DFT results

HSE12 run on orthorhombic Y5SbBi4 in #71, neutral vacant bismuth site (site 2 of 2), 30-atom host supercell finished: DOS near EF (about ±0.4 eV) = 0.156 states/eV per atom
optB86b-vdW run on tetragonal Ca2MgPd3As4 in #115, gold atom occupying a palladium lattice site (4-fold site), on 1 of 12 sublattice sites finished: DOS near EF (about ±0.4 eV) = 0.355 states/eV per atom
SCAN+rVV10 run on cubic Ca2Rh6B in #225 finished: DOS near EF (about ±0.4 eV) = 0.732 states/eV per atom
HSE run on ScBiSe in P4/nmm, neutral H interstitial, 24-atom cell finished: DOS near EF (about ±0.4 eV) = 0.411 states/eV per atom
LDA run on orthorhombic Ca3Sn5 in #63 finished: DOS near EF (about ±0.4 eV) = 0.404 states/eV per atom
HSE run on tetragonal ScRu2Ge2 in #139, neutral germanium self-interstitial, 25-atom host supercell finished: DOS near EF (about ±0.4 eV) = 0.321 states/eV per atom
vdW-DF run on tetragonal La2Ag3Zn4In in #115, neutral indium-on-silver antisite defect (5-fold site), 30-atom host supercell finished: DOS near EF (about ±0.4 eV) = 0.681 states/eV per atom
r²SCAN run on tetragonal LaRh2ZnSi in #129, neutral hydrogen in an interstitial position, 30-atom host supercell finished: DOS near EF (about ±0.4 eV) = 0.409 states/eV per atom
r2SCAN+rVV10 run on Sn2Ge3 in C2/c finished: DOS near EF (about ±0.4 eV) = 0.077 states/eV per atom
r²SCAN run on Ge4Si5C3 in P3m1, neutral Si vacancy (site 2 of 5), 48-atom cell finished: DOS near EF (about ±0.4 eV) = 0.163 states/eV per atom
EV93 run on tetragonal ScPdNi2 in #123, copper atom occupying a palladium lattice site, on 1 of 8 sublattice sites finished: DOS near EF (about ±0.4 eV) = 0.845 states/eV per atom, largest single-site spin moment (m_max) = 0.241 Bohr magnetons
r²SCAN run on tetragonal Zr2Pd2Ag2InAl in #115, neutral aluminum-on-indium antisite defect, 32-atom host supercell finished: DOS near EF (about ±0.4 eV) = 0.404 states/eV per atom
r²SCAN run on cubic TiNiCuZn in #216, platinum atom occupying a copper lattice site, on 1 of 8 sublattice sites finished: DOS near EF (about ±0.4 eV) = 0.627 states/eV per atom
r²SCAN run on Ni2Ge in P63/mmc, As substituting for Ge, 1 in 12 finished: DOS near EF (about ±0.4 eV) = 0.558 states/eV per atom
r2SCAN+SOC run on InGa2BAs4 in R3m finished: DOS near EF (about ±0.4 eV) = 0.034 states/eV per atom
HISS run on Y2Rh3Ge in R-3m, Si substituting for Ge, 1 in 4 finished: DOS near EF (about ±0.4 eV) = 0.375 states/eV per atom
mBEEF run on tetragonal CrFe4Ir4 in #139 finished: DOS near EF (about ±0.4 eV) = 1.048 states/eV per atom, spin polarization around the Fermi energy = -5.17 %, largest single-site spin moment (m_max) = 3.000 Bohr magnetons
mBEEF run on fcc Cu finished: DOS near EF (about ±0.4 eV) = 0.285 states/eV per atom
r2SCAN+SOC run on rhombohedral Sc4PdNi2Cu in #166, neutral vacant palladium site, 32-atom host supercell finished: DOS near EF (about ±0.4 eV) = 0.684 states/eV per atom
r²SCAN run on Rh4InSe8 in F-43m, I substituting for Se (3-fold site), 3.12% I finished: DOS near EF (about ±0.4 eV) = 0.529 states/eV per atom
rVV10 run on trigonal Mo2VSnS8 in #156, bismuth atom occupying a molybdenum lattice site (site 1 of 2), on 1 of 6 sublattice sites finished: DOS near EF (about ±0.4 eV) = 0.320 states/eV per atom, spin polarization around the Fermi energy = -12.45 %, largest single-site spin moment (m_max) = 0.890 Bohr magnetons
BEEF-vdW run on tetragonal SrCo2PAs in #107, iridium atom occupying a cobalt lattice site, on 1 of 10 sublattice sites finished: DOS near EF (about ±0.4 eV) = 0.677 states/eV per atom, spin polarization around the Fermi energy = 16.62 %, net spin magnetization integrated over the cell = 3.235 Bohr magnetons, largest single-site spin moment (m_max) = 0.433 Bohr magnetons
r2SCAN+D3(BJ)-ATM run on LaZrTe3 in C2/m, W substituting for Zr, 1 in 6 finished: DOS near EF (about ±0.4 eV) = 0.386 states/eV per atom
GGA-PBEsol run on Sc3RuAl2 in P4/mmm, Ni substituting for Ru, 1 in 4 finished: DOS near EF (about ±0.4 eV) = 0.461 states/eV per atom